{"formula": "α-quartz SiO2(0001) surface at a geminal hydroxyl coverage of 9.7 nm⁻²", "case": "In atom (bonded to 3 Cl, and to O of the surface) of intact adsorbed InCl3, coverage = 0.70/nm2", "xc": "HSE06 ΔSCF on r²SCAN+rVV10 geometries", "remark": "not checked against measurements", "In 3d5/2 chemical shift referenced to the indium atom bonded to 3 Cl in the free InCl3 molecule [eV]": -1.63}
{"formula": "clean bixbyite In2O3(111) surface", "case": "surface In atom (bonded to 4 O, and to O of the adsorbate; 0.9 Å below the adsorbate-free surface's top heavy atom) beside adsorbed atomic O, coverage = 0.56/nm2", "xc": "PBEsol ΔSCF on r²SCAN+rVV10 geometries", "remark": "a bond of the surface opens", "In 3d5/2 binding energy shift relative to the substrate peak [eV]": -0.22}